Simulation summary

| crystal | system | theory | remark | d_Hf-N (new bond, product state) [angstrom] |
|---|---|---|---|---|
| TiN(111) slab with NH groups filling all the positions that would continue the N sublattice | reaction N-H* + HfCp(NMe2)3 → N-Hf(NMe2)3* + CpH (HfCp(NMe2)3 = (cyclopentadienyl)tris(dimethylamido)hafnium), 0.93 nm² supercell | r2SCAN+rVV10 | - | 2.34 |
| non-crystalline Si3N4 with 4.3 surface NH2 and 4.3 surface NH per square nanometer | reaction N-H* + HfCp(NMe2)3 → N-Hf(C5H5)(NMe2)2* + HNMe2 (HfCp(NMe2)3 = (cyclopentadienyl)tris(dimethylamido)hafnium), 1.16 nm² supercell | r2SCAN+rVV10 | its edge-sharing tetrahedra may be unusually reactive; one patch of a glass that a learned potential made; the slab has a lower form | 2.08 |
| NH2- and H-passivated Si(100)-(2×1) with one of each on every dimer and the NH2 groups lined up on a single side of the row | reaction N-H* + Hf(MeCp)2Me(OMe) → N-Hf(MeCp)2(OMe)* + CH4 (Hf(MeCp)2Me(OMe) = methoxo(methyl)bis(methylcyclopentadienyl)hafnium), 1.18 nm² supercell | r2SCAN+rVV10 | - | 2.11 |
| NH2-terminated α-cristobalite SiO2(101) (4.9 NH2/nm²) | reaction N-H* + HfCp(NMe2)3 → N-Hf(NMe2)3* + CpH (HfCp(NMe2)3 = (cyclopentadienyl)tris(dimethylamido)hafnium), 1.63 nm² supercell | r2SCAN+rVV10 | the slab has a lower form; the surface is metastable, as it has a lower form | 2.07 |